According to MVS, the In₂VO₅ (001) surface in No. 63 (15.4 Å thin film) has a net spin moment of 0.12 μB per atom.

According to r2SCAN, the PdAg₄Sn (110) surface in No. 12 (7.6 Å thin film) has an electron work function of 4.35 eV.

According to PBEsol, In2Ga5GeP2As6 in Amm2 (far pair) (remark: doubtful) has a pair interaction energy (negative = attractive) of 0.034 eV.

At the PBEsol level, the (11-20) surface of Li2UN2 in P-3m1 (8.6 Å film) shows a calculated band gap E_g of 0.00 eV.

According to PBEsol, MnPdTe4 in C2/m has a cell volume per atom of 24.0 Å³/atom.

At the optPBE-vdW level, the Y₆Zn₅Al (010) surface in No. 65 (7.5 Å thin film) (remark: doubtful: it includes the strain energy of another functional's geometry) shows a γ_surf of 1.10 J/m².

At the r²SCAN+rVV10 level, the (11-20) surface of Ta2RuCoSi2 in R-3m (3.9 Å film) shows a N(E) within ~0.2 eV of E_F of 0.967 states/eV per atom.

According to r2SCAN, the (100) surface of BaAl2S4 in P4/nbm (3.8 Å film) has a CBM depth below vacuum of 2.57 eV.